{"formula": "monoclinic In2CaTe2S2", "sg": "C2, no. 5", "xc": "GGA-PBEsol", "remark": "doubtful: the cell and its end members may not have kept one structure", "energy of mixing from CaIn2Te4 and CaIn2S4 in the I422 structure [meV/atom]": 38.04}